Calculated properties

Formula	Symmetry	System	Method	Remark	Result
wurtzite AlN	-	Li replacing Al complexed with Li replacing Al (Li_Al–Li_Al), q = -1, S = 1/2, approximately C1 symmetry	r2SCAN on HSE06 geometries	the ground state is unsure	net spin on all the Al atoms 0.04 electrons; net spin on all the Li atoms 0.05 electrons; net spin on all the N atoms 0.91 electrons
near-interfacial V_O defect containing 2 added H atoms, a-Al2O3 on a-SiO2	-	1.7 Å from interface 1 on the amorphous SiO2 side	HSE	one site in one model; the passivant doesn't stay bonded at the defect; includes a wider rearrangement of the stack; an unsure charge correction; not checked against measurements	binding energy (positive if bound) relative to 2 separate atoms of interstitial H 4.3 Å into the amorphous SiO2 (Fermi level at the VBM of amorphous Al2O3) -0.66 eV
bare wurtzite ZnO(10-10) surface	-	surface O atom (bonded to 2 Zn, and to Si of the adsorbate; 0.5 Å above the adsorbate-free surface's top heavy atom) beside the adsorbed product of the step SiH3* → SiH2* + H* (earlier: SiH3(NiPr2) dissociates at its bond to NiPr2), surface concentration Γ = 0.75 nm⁻²	r2SCAN on r2SCAN+rVV10 geometries	the product may have lower forms	Bader charge of O (ground state) -1.48 e; Bader charge of O (with the core hole, counting its charge) -0.90 e
diffusion of the Ti vacancy along the Σ11 (113)[1-10] symmetric tilt grain boundary in rock-salt TiN	-	-	RPBE	not checked against measurements	migration barrier (along [33-2]) 2.43 eV
AlRu	Pm-3m, cubic	Si_Ru at the unstable stacking fault (USF) of the [001](110) slip system	r²SCAN	not checked against measurements; this method probably overstates the magnetism; the straight path's top, though a path that relaxes sideways is lower	segregation energy (on the site nearest the fault plane, negative if bound) 0.208 eV; segregation energy (on the lowest site near the fault, negative if bound) -0.006 eV
thermal ALD of Pt on Pt(111) from Pt(MeCp)(CH3)3, then O2, then CH3OH	-	doses: 10 Pa for 2 s then 100 Pa for 10 s then 100 Pa for 10 s, with 5 s purges	a mean-field microkinetic model on r2SCAN+rVV10//rev-vdW-DF2 (worse than guessing on published processes)	this model missed its lab check; depends on steps whose barriers are unknown; the model has no sink for the precursor's carbon, so any that stays limits growth; no sign that the precursor is stable	highest temperature of the ALD window (scanned from 50 to 400 °C) 400 °C
otherwise uncovered GaP(110)	-	reaction AsH3(g) + CH3* → AsH2* + CH4(g) (exchange with a surface group; the molecule's H atom bonds to the surface group's C atom, and the rest of the molecule stays on the surface) at a surface Ga atom, next to one H-capped P atom, supercell area 1.25 nm²	HSE06-D3(BJ)//r2SCAN+rVV10	its k-points omit Γ, so the gap may be too wide	calculated gap of the thin slab with its surface states (before the step) 2.38 eV; highest occupied level of the slab (before the step, relative to vacuum) -5.88 eV; lowest unoccupied level of the slab (before the step, relative to vacuum) -3.49 eV; calculated gap of the thin slab with its surface states (at the transition state) 2.48 eV; calculated gap of the thin slab with its surface states (after the step, with any gaseous product gone) 2.35 eV; highest occupied level of the slab (after the step, with any gaseous product gone, relative to vacuum) -5.99 eV
gaseous Ga(NHMe)3	-	name: tris(methylamido)gallium	G0W0@ωB97X-D3(BJ)//ωB97X-D3(BJ)	-	binding energy of occupied level 1 (counted from the highest, with levels of like energy grouped) 8.4 eV
amorphous GaZnO_x (Ga/Zn = 5/1)	-	O atom (bonded to 3 Ga; 3.50 Å from the defect) at interstitial H (charge -1; as a hydroxyl; nearest metals Ga at 2.4 Å, Ga at 2.5 Å, Ga at 2.9 Å, Ga at 3.0 Å and Ga at 3.2 Å)	r²SCAN	such values missed their lab check; a learned potential made the glass; metals trap two of the electrons; includes a lasting rearrangement of the glass	quadrupole coupling C_Q of ¹⁷O 6.34 MHz; field-gradient asymmetry η 0.22
octafluorocyclobutane adsorbed on bare Ta(110)	-	molecularly adsorbed at 0.81 per nm²	r2SCAN+rVV10	-	deformation energy of the surface 0.00 eV; deformation energy of the adsorbate 0.01 eV; interaction energy of the deformed adsorbate and surface -0.37 eV; nonlocal dispersion term of the adsorption energy -0.31 eV
amorphous GaZnO_x (Ga/Zn = 1/1)	-	Ga atom (bonded to 4 O; 2.95 Å from the defect) at interstitial H (charge -1; as a hydroxyl; nearest metals Zn at 2.5 Å, Ga at 2.5 Å, Zn at 2.5 Å, Ga at 2.6 Å and Ga at 3.0 Å)	HSE06 on r2SCAN geometries	such values missed their lab check; a learned potential made the glass; metals trap two of the electrons; includes a lasting rearrangement of the glass	quadrupole coupling C_Q of ⁷¹Ga -17.6 MHz
vapor-phase conversion of Hf(CH3O)4 and AlCl3 into Hf(CH3O)3Cl and Al(CH3O)Cl2 by exchange of ligands	-	-	collision theory for hard spheres 5 Å across	not checked against measurements; no saddle was found, and the real rate may be far lower; the pair may be trapped as a complex	log10 of an upper bound on the rate constant in cm³ molecule⁻¹ s⁻¹ (100 °C, high-pressure limit) -9.6; log10 of an upper bound on the rate constant in cm³ molecule⁻¹ s⁻¹ (200 °C, high-pressure limit) -9.6; log10 of an upper bound on the rate constant in cm³ molecule⁻¹ s⁻¹ (300 °C, high-pressure limit) -9.5; log10 of an upper bound on the rate constant in cm³ molecule⁻¹ s⁻¹ (400 °C, high-pressure limit) -9.5